Simulation summary

Formula & Symmetry & Functional & Enthalpy of formation [eV atom⁻¹] \\
\hline
TiFeNiGa & F-43m, No. 216 & r²SCAN & -0.41 \\